Formula	Space group	Functional	DOS within ~0.2 eV of EF [states/eV per atom]
AlB3N3P	No. 160	LAK	0.056